Computed values

Mo(C6H6)2* dissociation into Mo(C6H6)* and C6H6* on H-precovered Mo(110) (11.4 H/nm²), supercell area of 1.75 nm² by RPBE//rev-vdW-DF2 (remark: the clean surface's value is doubtful; DFT didn't follow the whole path; it binds differently on the clean surface) → ΔEa,app (covered − clean), with gas-phase reference states 1.62 eV
reaction Ru(tmm)(CO)3* → Ru(CH2C(CH)CH2)(CO)3* + H* on Ru(0001) precovered with 3.1 tmm per nm², 1.59 nm² cell, tmm: trimethylenemethane by RPBE//rev-vdW-DF2 (remark: it binds differently on the clean surface) → ΔEa,app (covered − clean), with gas-phase reference states 4.37 eV